Computed values

DFT-PBEsol predicts that orthorhombic Ti$_4$CoNi$_3$ (Fmm2, no. 42) (in the unit cell of Mn$_4$CoNi$_3$) has a density of states within about 0.4 eV of the Fermi energy of 0.856 states/eV per atom.
DFT-r2SCAN gives CaMgAuSi2 (I-4m2) an incompressibility of 81 GPa.